Ti2NF2Br (Pmmm), Te substituting for Br, 25% Te
functional: r2SCAN
density of states within about 0.4 eV of the Fermi level: 0.326 states/eV per atom

Bi2SnMg (No. 160), neutral Bi-site vacancy (VBi) (next to 3 Mg and 1 Sn), supercell of 28 atoms
functional: PBE+D3(BJ)
density of states within about 0.4 eV of the Fermi level: 0.242 states/eV per atom